crystal; space group; system; functional; remark; result
RbCl; R3m, rhombohedral; selenium-on-chlorine substitution (site 2 of 2), 1 out of 14; DFT-PBEsol; doubtful: two programs disagree under PBEsol; largest spin moment on one atom 0.747 μB
Al4Cu3Mn; P4/mmm, tetragonal; neutral copper vacancy (8-fold site), 32-atom supercell, elemental reference states; TM; doubtful: it includes the strain energy of another functional's geometry; formation energy 0.4 eV
Zn4Te3S; P-43m, cubic; -; Stillinger-Weber (force field); -; volume 26 Å³ per atom
AlVZnO4; Imma, orthorhombic; neutral vanadium antisite on the aluminum site, 28-atom supercell, elemental reference states; DFT-HSE06; doubtful: it includes the strain energy of another functional's geometry; formation energy 1.0 eV